formula  symmetry  case  functional  remark  result
FeCo3  Pmmn  at 7.5 GPa  BEEF-vdW  -  theoretical band gap Eg 0.00 eV
MnFe3Ni3  R3m  -  PBEsol+DMFT  -  theoretical band gap Eg 0.00 eV
Zr₆GaP₂  P6̄2m  +3% biaxial strain parallel to (0001)  LDA+SOC  -  mean atomic volume 19.0 A^3/atom
Al₆VCrMn₈  I4/mmm  -  r2SCAN  doubtful; without LO-TO splitting  ω_max(Γ) 333 cm-1
NbMoSiC₃  P3m1  ordering with P3m1 symmetry, 21% of pairs unlike  PBEsol  doubtful: a label or description may not fit the structure that was computed  electronic density of states near the Fermi level (within about 0.4 eV) 0.474 states/eV per atom; configurational energy relative to the ordered P3m1 structure containing 14% unlike pairs 2.580 meV atom⁻¹
BaAuSn  P6₃/mmc  -  PBEsol  -  frequency of the lowest Γ-point optical mode (negative values denote imaginary frequencies) 38.32 cm-1
wurtzite boron monophosphide  -  shear strain of +4.5% between the [11̄00] and [112̄0] directions  LDA  -  directional harmonic mean hole mass ⟨1/mh*⟩⁻¹ 0.369 m_e; strain energy Es 12.94 meV atom⁻¹; shearing stress 8.116 GPa
AgTlMnTe2  F222  at 1.5 GPa  r2SCAN  -  total magnetic moment per atom 0.00 Bohr magnetons per atom
Pt2Cu3  I4/mmm  -  PET-MAD-S 1.6 (machine-learned potential)  -  frequency of the lowest Γ-point optical mode (negative values denote imaginary frequencies) 76.57 cm-1
Mg₃Y₄Co₂  P2/m  uniaxial strain ∥ [100]: +0.75%  r2SCAN  -  lattice parameter a 7.586 Å; unit cell dimension b 3.683 Å; c 8.228 Å; ρ 4.207 g cm⁻³; mean nearest-neighbour distance 2.766 Å; shortest Y–X distance (X in the first shell) 2.676 Å
ZnB₂SiO₆  R3̄  -  r2SCAN  -  mean atomic volume 8.2 A^3/atom
Fe₃SnGe  R3̄m  all spins aligned parallel  HSE06  -  theoretical band gap Eg 0.00 eV